Simulation summary

Compound; Space group; System; Method; Remark; Base-10 logarithm of the solid solubility of carbon at 100 °C in atoms per matrix atom; Base-10 logarithm of the solid solubility of carbon at 400 °C in atoms per matrix atom; Base-10 logarithm of the solid solubility of carbon at 800 °C in atoms per matrix atom
cubic RuTi; Pm-3m; C interstitial (C_{i}), p(CH4) = p(H2) = 1 bar, assuming no compound formation; r²SCAN; not checked against measurements; -27.2; -12.7; -5.7